compound & space group & case & functional & remark & result \\
\hline
thallium iron sulfide TlFeS$_2$ & #12 & neutral Fe vacancy, supercell of 32 atoms & PBEsol & doubtful & spin polarisation of the electronic states near the Fermi level -3.64 %; cell spin magnetic moment 4.76 μB; maximum local spin moment 1.958 μB \\
tetragonal Ag2 Al1 Mn1 S4 & I-4 & - & PBEsol & - & spin polarisation of the electronic states near the Fermi level 98.25 %; maximum local spin moment 3.584 μB \\